We ran r2SCAN meta-GGA on cleavage through a sheet of Cu on Al sites in the (111) plane of Al (Fm-3m) (3.63 Cu per nm² or 1 per 4 primitive cells of the plane, neutral cell, cut between atomic planes 2.30 Å apart) (remark: this method missed its lab check) and found that its relaxed ΔW_sep per Cu atom (bulk-to-surface E_seg, negative if embrittling) is 0.06 eV and its relaxed (W_sep − W_sep,pure)/W_sep,pure is 1.9 %.